Computed values

DFT-PBEsol gives the (110) surface of Ta4Mn [I4/m] (15.3 Å film) a calculated band gap of 0.0 eV.

optB88-vdW predicts that Sc2ZrPd3 [P4/mmm] has a calculated band gap of 0.0 eV.

DFT (LDA) predicts that orthorhombic NaO3 (sodium ozonide) [Imm2] has a calculated band gap of 0.0 eV.

HSEsol gives monoclinic Ca1 Cu1 La1 Te3 (010) [P21/m] (8.6 Å thick film) a calculated band gap of 2.0 eV.

DFT-r2SCAN gives tetragonal Cr1 Hf2 Si2 [P4/mbm] a calculated band gap of 0.0 eV.

DFT-r2SCAN predicts that tetragonal Hf1 O6 Sn1 Sr2 [I4/m] has a calculated band gap of 4.9 eV.

DFT (LDA) gives a two-dimensional structure of rhombohedral Ca1 P1 S3 [R-3] (2 ML) a calculated band gap of 2.7 eV.

DFT-HSE06 predicts that trigonal Al1 Ba1 H1 Sn1 (11-20) [P3m1] (4.6 Å thick film) has a calculated band gap of 0.8 eV.